[HSE06] SiSn (Pmm2, No. 25), C on the Sn site (site 4 of 6), 8.33% C-doped: calculated maximum gap around the Fermi energy = 0.354 eV, calculated E_gap (HOMO-LUMO) = 0.354 eV
[mBEEF] Cd2GeAs4 (Pnma, No. 62), Mn on the Cd site, on 1 of 8 sublattice sites: cell spin magnetic moment = 5 Bohr magnetons, largest local spin magnetic moment μ_spin = 4.356 Bohr magnetons